Calculated properties

[r2SCAN+U] tetragonal perovskite Bi₂O₆VZn: absolute local spin moment on V including SOC = 0.70 μB
[r2SCAN+U] FePtInO6 in P42nm: absolute local spin moment on Fe including SOC = 3.91 μB, absolute local spin moment on Pt including SOC = 0.42 μB, absolute local spin moment on O including SOC = 0.14 μB
[r2SCAN] gallium tantalum vanadium selenide GaTa₂V₂Se₈ in #44: absolute local spin moment on Ta including SOC = 0.23 μB, net spin moment μS from a spin-orbit calculation = 0.99 μB per formula unit
[r2SCAN] titanium iron antimonide Ti₅FeSb₃ in #193: absolute local spin moment on Fe including SOC = 2.53 μB, net spin moment μS from a spin-orbit calculation = 1.17 μB per formula unit
[r2SCAN] intermetallic NiPt₂Zn₃ in #164: absolute local spin moment on Ni including SOC = 0.29 μB
[r2SCAN] B₂ClO₄Yb in #2: absolute local spin moment on Yb including SOC = 0.83 μB, net spin moment μS from a spin-orbit calculation = 0.91 μB per formula unit
[r2SCAN] PtGaO4 in I41md: absolute local spin moment on Pt including SOC = 0.26 μB, absolute local spin moment on O including SOC = 0.13 μB, net spin moment μS from a spin-orbit calculation = 0.89 μB per formula unit
[r2SCAN] thallium copper palladium fluoride Tl₂Cu₃PdF₁₂ in #5: absolute local spin moment on Cu including SOC = 0.77 μB
[r2SCAN] intermetallic TaVPd₁₄ in #123: absolute local spin moment on V including SOC = 1.40 μB
[r2SCAN+U] RaCoO2Cl in Cmcm: absolute local spin moment on Co including SOC = 1.73 μB
[r2SCAN] PuSF in P4/nmm: absolute local spin moment on Pu including SOC = 4.42 μB, net spin moment μS from a spin-orbit calculation = 4.87 μB per formula unit
[r2SCAN+rVV10] Rb3Th2PuSe6 in C2/m: absolute local spin moment on Th including SOC = 0.17 μB, absolute local spin moment on Pu including SOC = 5.05 μB
[r2SCAN+U] MnSbF4 in I41/amd: absolute local spin moment on Mn including SOC = 4.08 μB
[r2SCAN+U] K₂Fe(TeO₄)₂·2H₂O in #2: absolute local spin moment on Fe including SOC = 3.49 μB
[r2SCAN+U] CoFr₂O₄Si in #36: absolute local spin moment on Co including SOC = 2.47 μB
[r2SCAN+rVV10] sodium platinum iodide NaPtI₄ in #12: absolute local spin moment on Pt including SOC = 0.40 μB
[r2SCAN+rVV10] Ag₂GeMnTe₄ in #121: absolute local spin moment on Mn including SOC = 4.35 μB
[r2SCAN+U] Ac2CoSnO6 in C2/m: absolute local spin moment on Co including SOC = 2.61 μB
[r2SCAN+rVV10] CmHBr₂ in #194: magnitude of the Cm spin magnetic moment with spin-orbit coupling = 6.12 μB
[r2SCAN+rVV10] neptunium chloride NpCl₄ in #12: absolute local spin moment on Np including SOC = 2.67 μB, net spin moment μS from a spin-orbit calculation = 2.87 μB per formula unit
[r2SCAN+U] potassium indium neptunium chloride K₂InNpCl₆ in #12: absolute local spin moment on Np including SOC = 3.57 μB, net spin moment μS from a spin-orbit calculation = 3.88 μB per formula unit
[r2SCAN+rVV10] thallium calcium uranium selenide Tl₃Ca₂USe₆ in #12: absolute local spin moment on U including SOC = 1.24 μB
[r2SCAN+U] protactinium neptunium oxide PaNp₂O₆ in #71: absolute local spin moment on Np including SOC = 2.90 μB
[r2SCAN] barium rhodium neptunium sulfide BaRhNp₂S₄ in #63: absolute local spin moment on Np including SOC = 3.38 μB
[r2SCAN] intermetallic EuAu₅ in #191: absolute local spin moment on Eu including SOC = 6.81 μB, net spin moment μS from a spin-orbit calculation = 7.05 μB per formula unit
[r2SCAN+U] francium lithium plutonium iodide Fr₂LiPuI₆ in #225: absolute local spin moment on Pu including SOC = 4.75 μB, net spin moment μS from a spin-orbit calculation = 4.86 μB per formula unit
[r2SCAN+rVV10] strontium uranium neptunium sulfide Sr₂UNpS₆ in #14: absolute local spin moment on U including SOC = 1.70 μB, absolute local spin moment on Np including SOC = 2.82 μB, net spin moment μS from a spin-orbit calculation = 4.75 μB per formula unit
[r2SCAN+rVV10] cesium ytterbium selenide CsYbSe₂ in #194: absolute local spin moment on Yb including SOC = 0.61 μB
[r2SCAN+U] potassium manganese protactinium oxide KMnPaO₅ in #15: absolute local spin moment on Mn including SOC = 2.45 μB, net spin moment μS from a spin-orbit calculation = 3.00 μB per formula unit
[r2SCAN] K2Cr2SnS6 in C2/m: absolute local spin moment on Cr including SOC = 2.77 μB
[r2SCAN+U] Nb₂NiO₁₀Te₂ in #2: absolute local spin moment on Ni including SOC = 1.72 μB
[r2SCAN+rVV10] potassium calcium neptunium chloride KCaNpCl₆ in #163: absolute local spin moment on Np including SOC = 3.55 μB